When Bi2Te3 (R-3m) is measured, the thermal conductivity is 2 W/(m K) (bulk).
Q: What does Boltzmann equation in r²SCAN+rVV10 give for rhombohedral dibismuth tritelluride (temperature: 300, grain: 20)?
A: The average κ<sub>L</sub> at room temperature (BTE, r2SCAN) is 1.72 W/m·K, the lowest principal lattice thermal conductivity at room temperature from the phonon Boltzmann equation with r2SCAN force constants is 0.75 W/m·K, the lattice thermal conductivity anisotropy ratio κ<sub>max</sub>/κ<sub>min</sub> at room temperature (BTE, r2SCAN) is 2.93, the average phonon broadening relative to mode frequency at room temperature from the BTE with the r2SCAN functional is 2.10 %, the Wigner coherence term as a fraction of the total lattice thermal conductivity at room temperature (r2SCAN, Boltzmann transport) is 5.02 % and the average lattice thermal conductivity at room temperature for a grain size of 20 nm (r2SCAN) is 0.836 W/m·K.